Simulation summary

N dangling bond bonded to two Si, close to the interface of Si3N4 on polar GaN faces, 3.3 Å into the amorphous Si3N4 from interface 1, the Ga face, (0001), of GaN against Si3N4, total charge +1, reaction: N-H + H on an anion → bare N + H2 by HSE06 hybrid DFT (remark: one path at one site in one model; not checked against measurements) -> relative IS energy (reference: neutral dangling bond alone + H2 gas + hole at Ev of GaN) -4.46 eV